Task: estimate the r²SCAN result for the Pd-Zn-Al compound Pd₅ZnAl₄ (P4/mmm, no. 123).
Answer: spectral width of the indefinite-permittivity range 0.00 eV and average imaginary part of the interband relative permittivity (800–2500 nm) 13